Calculated properties

When FeCo4Ni3 [R3m] is calculated with PBEsol, the lattice parameter along the a axis is 2.450 Å, the unit-cell edge length c is 48.40 Å, the density is 9.259 g/cc, the average nearest-neighbour interatomic distance is 2.444 Å and the shortest nearest-neighbor distance is 2.424 Å.